DFT-r2SCAN predicts that RbLiN<sub>2</sub>O<sub>6</sub> (space group C2/c) has a [101] hole mass of 28 m_0, a hole effective mass m<sub>h</sub>* at 17° to the [10−1] axis of 35 m_0 and a hole effective mass along b of 43 m_0.

r2SCAN shifted to the HSE06 gap predicts that the barium samarium titanium oxide BaSm<sub>2</sub>Ti<sub>3</sub>O<sub>10</sub> (space group Cmcm) has a n<sub>∞</sub> of 2.14, an ε<sub>inf</sub> of 4.59, a n(589 nm) of 2.20, an optical birefringence (λ → ∞) of 0.041, a birefringence value (Δn) at λ = 589 nm of 0.041 and an Abbe no. of 26.

r2SCAN+U predicts that the rubidium plutonium ruthenium oxide RbPuRuO<sub>6</sub> (space group Imma) has a spontaneous magnetization of 0.16 T.

r2SCAN+rVV10 gives the rubidium neptunium oxide Rb<sub>12</sub>NpO<sub>7</sub> (space group R-3) a formation energy from the elements of -1.51 eV per atom.

DFT-r2SCAN predicts that the nickel indium nitride Ni<sub>3</sub>InN (space group Pm-3m) has a CIELAB lightness L* of 67, a CIELAB red-green coordinate a* of -4, a CIELAB b* of -2 and a chroma C* of 4.

DFT-r2SCAN predicts that the La-Ni-Zn compound La<sub>3</sub>Ni<sub>4</sub>Zn<sub>2</sub> (space group C2/m) has an unscreened free-carrier plasma energy ħω_p of 2.77 eV, a minimum unscreened ħω_p over polarizations of 2.35 eV, a lowest plasmon excitation energy of 12.24 eV, a LSPR quality factor −ε′/ε″ (λ = 633 nm) of 0.02, an α<sub>s</sub> (opaque sample) of 40 % and a VLT (10 nm film) of 22 %.

DFT-HSE06 predicts that the palladium aluminum chloride PdAl<sub>2</sub>Cl<sub>8</sub> (space group P2<sub>1</sub>/c) has a theoretical smallest valence-to-conduction band separation at the same k-point of 3.10 eV and a bandgap calculated with spin–orbit coupling (SOC) of 3.07 eV.

r2SCAN+rVV10 gives the cesium rubidium calcium bromide CsRb<sub>2</sub>CaBr<sub>5</sub> (space group Immm) a conduction-band effective mass along c of 0.39 m_0, an electron effective mass m<sub>e</sub>* along the a direction of 0.41 m_0 and an electron effective mass along the b axis of 0.45 m_0.

DFT-r2SCAN predicts that potassium titanium vanadium oxide (KTi2V3O12) (space group R-3c, no. 167) has a nearest-neighbour V–O distance of 1.70 Å, a nearest-neighbour Ti–O distance of 1.94 Å and a nearest-neighbour K–O distance of 2.76 Å.

r2SCAN+rVV10 gives the La-Sn-Bi compound La<sub>2</sub>Sn<sub>3</sub>Bi<sub>3</sub> (space group Pmmm) a ρ × λ (worst axis) of 12.1 ×10⁻¹⁶ Ω m².

r2SCAN+U+rVV10 gives the thallium strontium manganese chloride TlSrMnCl<sub>5</sub> (space group C2/c) a conduction-band effective mass of 1.70 m_0.

r2SCAN+rVV10 gives the rubidium osmium bromide Rb<sub>2</sub>OsBr<sub>6</sub> (space group I4/mmm) a cell volume per atom of 30.8 Å^3/atom.

DFT-r2SCAN gives the sodium strontium zinc sulfide Na<sub>2</sub>SrZn<sub>2</sub>S<sub>4</sub> (space group C2/m) a formation energy from the elements of -1.38 eV per atom.

r2SCAN+U gives the magnesium nickel platinum oxide Mg<sub>3</sub>Ni<sub>3</sub>PtO<sub>8</sub> (space group R-3m) a modulus of the nickel nuclear quadrupole coupling e²Qq/h of 2.51 MHz and a maximum nickel nuclear quadrupole resonance (NQR) frequency of 1.27 MHz.

DFT-r2SCAN gives the Nb-Ni-Pt compound NbNiPt<sub>2</sub> (space group Pmmn) a CIELAB lightness L* of 81, a CIELAB red-green coordinate a* of 0.00, a CIELAB b* of -1 and a chroma C* of 1.

DFT-r2SCAN predicts that the Sr-Zn-Sn compound SrZn<sub>2</sub>Sn<sub>2</sub> (space group C2/m) has a Zn–Zn nearest-neighbor distance of 2.61 Å, a nearest-neighbour Zn–Sn distance of 2.71 Å and a nearest-neighbour Sr–Sn distance of 3.41 Å.

r2SCAN+U+rVV10 gives the rubidium vanadium chloride Rb<sub>6</sub>VCl<sub>8</sub> (space group Fm-3m) an E above hull of 42 meV atom⁻¹ and a theoretical density of 2.67 g/cm^3.

r2SCAN+U shifted to the HSE06 gap gives the cesium potassium molybdenum fluoride Cs<sub>2</sub>KMoF<sub>6</sub> (space group Fm-3m) a direct absorption edge (α = 10 μm⁻¹) of 8.36 eV, a direct absorption coefficient at 589 nm of 0.00 per μm and a maximum theoretical PV efficiency for a 0.5-micrometer-thick absorber (direct absorption only) of 0.0 %.

DFT-r2SCAN predicts that Cu<sub>5</sub>O<sub>12</sub>P<sub>2</sub> (space group P-1) has a magnetic moment of 0.00 μB/atom.

r2SCAN+rVV10 shifted to the HSE06 gap gives P<sub>3</sub>N<sub>3</sub>Cl<sub>3</sub>F<sub>3</sub> (space group Cmc2<sub>1</sub>) a n<sub>∞</sub> of 1.64, an ε<sub>inf</sub> of 2.70, a n(589 nm) of 1.66, an optical birefringence (λ → ∞) of 0.031, a birefringence value (Δn) at λ = 589 nm of 0.033 and an Abbe no. of 56.

DFT-r2SCAN gives V2Rh9Cu (space group P4/mmm) a bandwidth of hyperbolic dispersion of 0.00 eV and an average interband ε₂ between 800 and 2500 nm of 88.

DFT-r2SCAN gives NaAgTcCl6 (space group P-31c) an ab-plane hole mass of 5.0 m_0 and a c-axis hole effective mass of 3.1 m_0.

DFT-r2SCAN predicts that the scandium ruthenium boride Sc<sub>2</sub>Ru<sub>5</sub>B<sub>4</sub> (space group Pbam) has an average volume of scandium atoms by Bader partitioning of 9.3 Å3, an average volume of ruthenium atoms by Bader partitioning of 15.3 Å3 and an average volume of boron atoms by Bader partitioning of 8.0 Å3.

r2SCAN+U predicts that Ce<sub>2</sub>KCl<sub>4</sub>F<sub>3</sub> (space group Cmmm) has a m*<sub>DOS</sub> (electrons) of 12 m_0, an effective density of states at the conduction band edge at 300 K of 9.9e+20 per cm³, an energy separation to the next conduction band of the same spin of 0.00 eV, an energy offset to the CBM of the other spin channel of 0.83 eV, a valence band DOS mass of 22 m_0 and a valence-band effective DOS at 300 K of 2.6e+21 per cm³.

DFT-HSE06 predicts that C<sub>16</sub>H<sub>13</sub>CuIN<sub>2</sub>P (space group P-1) has a theoretical bandgap of 3.09 eV.

DFT-r2SCAN predicts that the potassium sodium rhodium fluoride KNa<sub>2</sub>RhF<sub>8</sub> (space group P2/m) has a local magnetic moment on Rh of 0.72 μ_B.

r2SCAN+rVV10 predicts that C<sub>7</sub>H<sub>7</sub>CeN<sub>2</sub>O<sub>8</sub> (space group P-1) has a number of electrons in occupied 5d states per Ce atom of 1.1, a Ce 5d-band center vs. VBM (occupied states) of -6.19 eV, a number of electrons in occupied 4f states per Ce atom of 1.1, a Ce 4f-band center vs. VBM (occupied states) of -0.40 eV, a number of electrons in occupied 2p states per C atom of 2.0 and a C 2p-band center vs. VBM (occupied states) of -7.59 eV.

DFT-r2SCAN gives the Sc-Ir-Al compound ScIr<sub>5</sub>Al<sub>4</sub> (space group P4/mmm) a free-carrier plasma frequency of 5.04 eV, a v<sub>F</sub>,rms of 6.84 ×10⁵ m/s, a product of resistivity and mean free path of 16.4 ×10⁻¹⁶ Ω m², a smallest principal plasma frequency of 4.35 eV, a Drude plasma energy (maximum over directions) of 5.36 eV and a ρ × λ (best axis) of 14.6 ×10⁻¹⁶ Ω m².

DFT-r2SCAN predicts that the rubidium ytterbium oxide Rb<sub>5</sub>YbO<sub>4</sub> (space group Pmmn) has a magnitude of the Yb spin magnetic moment with spin-orbit coupling of 0.86 μ_B.

DFT-r2SCAN predicts that the Zr-Co-Ru compound Zr<sub>4</sub>CoRu<sub>3</sub> (space group P4/mmm) has a theoretical bandgap of 0.00 eV.

r2SCAN+rVV10 predicts that CuSnGeTe3 (space group P21/m) has a Te 5p projected DOS at the Fermi level (states/eV per Te atom) of 0.60.

DFT-r2SCAN predicts that the La-Pd-Ga compound LaPd<sub>2</sub>Ga (space group Pnma) has a number of electrons in occupied 4s states per Ga atom of 1.2, a barycentre of the filled part of the Ga 4s band referenced to the Fermi energy of -6.71 eV, a number of electrons in occupied 4p states per Ga atom of 2.2 and a barycentre of the filled part of the Ga 4p band referenced to the Fermi energy of -2.64 eV.